DFT results

Q: What does VASP (PBEsol, Makov-Payne) give for Ti–vacancy complex in HfO₂ with the vacancy on an adjacent fourfold site at Δμ(O) = −3 eV?
A: The first-electron relaxation energy is 1.00 eV and the optical ionization energy of the first trapped electron is 2.70 eV.

Q: What does VASP (PBEsol, Makov-Payne) give for three-coordinated O vacancy next to the Si dopant in ZrO₂ (Δμ(O) = −3 eV)?
A: The first-electron relaxation energy is 0.800 eV, the optical ionization energy of the first trapped electron is 1.44 eV, the effective correlation energy U_eff is -0.194 eV and the binding energy is 0.823 eV.

Q: What does VASP (PBEsol, Makov-Payne) give for four-coordinate Cl with Sn and Si neighbors in Y₂O₃ (Δμ(O) = −4 eV)?
A: The first-electron relaxation energy is 1.17 eV, the optical ionization energy of the first trapped electron is 3.22 eV and the effective correlation energy U_eff is -0.290 eV.